AlSCl in P3m1, isolated sheet, layer count 3 / vdW-DF-C09 (remark: doubtful) / electron affinity (EA) 6.88 eV
SrTeF6 in C2/m, (100) surface, 8.9 Å film / DFT-PBEsol / electron affinity (EA) 2.62 eV
SnSSe in C2/c, isolated sheet, layer count 3 / r2SCAN+D3(BJ) / electron affinity (EA) 5.22 eV
Hg2MgSe3 in Imm2, (010)-oriented surface, thickness t = 12.9 Å / HSEsol / electron affinity (EA) 4.74 eV
SrCaSi in F-43m, (110) surface, 12.9 Å film / MS-PBEl / electron affinity (EA) 2.47 eV
Ga3InSe4 in Cm, isolated sheet, layer count 2 / r2SCAN+D4 (remark: doubtful) / electron affinity (EA) 4.10 eV
WCaRa2O6 in Fm-3m, (110)-oriented surface, thickness t = 9.0 Å / DFT-HSE06 / electron affinity (EA) 2.50 eV
ZnSrAsF, film, in (100) orientation,, approximately 8 Å thick / DFT-PBEsol / electron affinity (EA) 2.59 eV